Calculated properties

In4GaSb5 [Imm2] by PBEsol → density 5.662 g/cm³, mean distance to the nearest neighbour 2.754 Å, lattice constant a 4.552 Å, lattice constant b 22.77 Å, lattice constant c 6.438 Å, mean distance from Sb to its 4 nearest neighbours 2.789 Å
triclinic Ga5SbP3As [#1] by PBE → density 4.611 g/cm³, mean distance to the nearest neighbour 2.425 Å, lattice constant a 5.692 Å, lattice constant b 6.957 Å, lattice constant c 6.969 Å, mean distance from P to its 4 nearest neighbours 2.403 Å